Simulation summary

According to BLYP+D3, Sn₂BrI₃ [No. 156] has a hole eff. mass (directional harmonic avg.) of 1.209 m₀. At the revPBE level, Cs₂TeCl₃I₃ [No. 160] shows a hole eff. mass (directional harmonic avg.) of 1.591 m₀. According to revPBE, cubic BiLi₃ [No. 225] has a hole eff. mass (directional harmonic avg.) of 0.222 m₀. According to GLLB-SC, BaSrTi2O6 [P4/mmm] (+1.5% shear strain between [110] and [001]) (remark: doubtful) has a hole eff. mass (directional harmonic avg.) of 1.354 m₀. At the optB88-vdW level, cubic SnO₂ [No. 205] (at 8 GPa) (remark: doubtful) shows a hole eff. mass (directional harmonic avg.) of 2.950 m₀. According to r2SCAN, 33R-SiC [R3m] (-1.5% uniaxial strain along [11-20]) has a hole eff. mass (directional harmonic avg.) of 0.676 m₀, a strain-induced change in total energy of 3.769 meV per atom and a σ_uniaxial (tensile > 0) of -7.804 GPa. In experiments on unstrained SiC (α, hexagonal, P63mc), the hole mass is 1 m_e. According to PBE, Tl₃AsSe₃ [No. 160] (on the lattice of Tl3AsS3) has a hole eff. mass (directional harmonic avg.) of 0.284 m₀. At the PBEsol level, Cs2BrI [P4/mmm] (remark: doubtful) shows a hole eff. mass (directional harmonic avg.) of 1.103 m₀. According to PBE, GaSc₇N₈ [No. 12] (remark: doubtful: the gap is so narrow that the bands may be inverted) has a hole eff. mass (directional harmonic avg.) of 0.412 m₀. At the PBEsol level, t-ZrO₂ (+1% uniaxial strain along [001], other dimensions held) (remark: doubtful) shows a hole eff. mass (directional harmonic avg.) of 1.221 m₀. According to PBEsol, SnSi₆C₇ [No. 160] has a hole eff. mass (directional harmonic avg.) of 0.611 m₀. At the LDA level, Zn₄CdS₅ [No. 119] shows a hole eff. mass (directional harmonic avg.) of 0.328 m₀, a modulus of rigidity (Hill average) of 31.97 GPa, a Hill-averaged Young's modulus of 84.86 GPa, an elastic stiffness c11 of 132.5 GPa and an elastic stiffness c12 of 41.90 GPa. At the PBE level, SnSiO₄ [No. 51] (on the lattice of GeSiO4) (remark: doubtful) shows a hole eff. mass (directional harmonic avg.) of 1.296 m₀. According to revPBE, GaInN₂ [No. 156] (+1% uniaxial strain along [0001], other dimensions held) (remark: doubtful: the gap is so narrow that the bands may be inverted) has a hole eff. mass (directional harmonic avg.) of 0.152 m₀. According to PBEsol, Mg₂BaP₂ [No. 164] (+0.75% biaxial strain in the (0001) plane) has a hole eff. mass (directional harmonic avg.) of 0.335 m₀, a strain-induced change in total energy of 0.940 meV per atom and a mean in-plane stress (negative in compression) of 0.850 GPa. At the PBE+D3(BJ) level, Si2N2O [Cmc21] (+1.5% biaxial strain in the (010) plane) shows a hole eff. mass (directional harmonic avg.) of 2.491 m₀, a strain-induced change in total energy of 5.227 meV per atom and a mean in-plane stress (negative in compression) of 4.643 GPa.